| formula | space group | system | theory | remark | result | experiment |
|---|---|---|---|---|---|---|
| intermetallic Ag₅Cu₄ | I4mm | neutral Ag vacancy defect (VAg) (site 4 of 5), 36-atom cell | HSE06 hybrid DFT | - | DOS near E_F (about ±0.4 eV) 0.241 states/eV per atom | - |
| Cu2AlBSe4 | I-4 | (100) surface, 13.4 Å film | HSE06 hybrid DFT | - | ionization potential (IP) 6.2 eV | - |
| ZnHg₂In₃P₃S₃ | Cm | - | PET-MAD-S 1.6+D3(BJ) (machine-learned potential) | - | polycrystalline shear modulus in the Voigt-Reuss-Hill approximation 25.98 GPa; modulus of elasticity (Hill average) 68.65 GPa; maximum phonon frequency at Γ (simulation cell) 364.6 cm^-1; mixing energy relative to HgInPS and ZnInPS in the R3m structure -5.111 meV atom⁻¹; Poisson's ratio ν_H in the Hill approximation 0.321; longitudinal sound velocity v_l (polycrystalline) 4.171 km s⁻¹ | - |
| CaCoF₄ (calcium cobalt fluoride) | I4₁/a | (0 0 1) face, 10.9 Å film | PBEsol+U | - | electron affinity (EA) 3.3 eV | - |
| NiV₂S₄ (nickel vanadium sulfide) | C2/m | (0 1 0) face, 4.8 Å film | GGA-PBEsol | - | γ_surf 0.8 J/m^2 | - |
| intermetallic MnCo₃ | P6̄m2 | - | MEAM (force field) | - | lowest optical-branch frequency at the BZ center (negative for an imaginary mode) 97.86 cm^-1 | - |
| VNiGe (vanadium nickel germanide) | Pnma | (0 0 1) face, 7.0 Å film | OFR2 | - | DOS near E_F (about ±0.2 eV) 0.947 states/eV per atom | - |
| strontium orthogermanate (Sr₂GeO₄) | P2₁/c | substitutional In on the Sr site (InSr) (8-fold site), 1 in 8 | r2SCAN meta-GGA | - | substitution energy 5.5 eV | - |
| tetragonal copper cadmium germanium selenide | - | substitutional Sr on the Cd site (SrCd), 1 in 4 | HSE06 hybrid DFT | - | calculated largest gap near E_F 0.945 eV; calculated electronic gap between occupied and empty levels 0.945 eV | undoped Cu2CdGeSe4 (α, stannite type, I-42m): band gap = 1.2 eV |
| KCuTe | P-6m2 | neutral Cu vacancy, 24-atom cell | r2SCAN meta-GGA | doubtful | total magnetic moment per cell 0.168 μ_B; largest local spin magnetic moment μ_spin 0.019 μ_B | - |
| HfTi₄NbN₆ (hafnium titanium niobium nitride) | P3m1 | substitutional Bi on the Ti site (BiTi) (site 1 of 4), 1 in 16 | r2SCAN meta-GGA | doubtful: the cells may differ in a second way, such as a distortion that only some of them made, so their differences needn't come from the stated change | substitution energy 9.2 eV | - |
| CrFeAs (chromium iron arsenide) | P6̄2m | substitutional Ni on the Cr site (NiCr), 1 in 9 | PBEsol+DMFT | not the ground state | maximum long-time d-shell magnetic moment in the paramagnetic phase 2.529 μ_B; maximum instantaneous local moment of a d shell 3.030 μ_B | - |
| intermetallic Sc₄AgAl₃ | Pmmm | substitutional Zr on the Sc site (ZrSc) (next to 8 Al), 1 in 16 | HSE06 hybrid DFT | - | substitution energy 0.3 eV | - |
| Nb₃B₄ (niobium boride) | Immm | (1 0 0) face, 6.3 Å film | r2SCAN+SOC | - | calculated bandgap 0.0 eV | bulk Nb3B4 (Immm): band gap = 0 eV (metallic, no gap) |
| intermetallic BaAg₅Ga₂ | Immm | - | GGA-PBEsol | without LO-TO splitting | highest-frequency Γ mode without LO–TO splitting 192 cm^-1 | - |
| WMoGeSi₃ | Cmcm | (0 1 0) face, 4.0 Å film | GAM | - | work function 4.5 eV | - |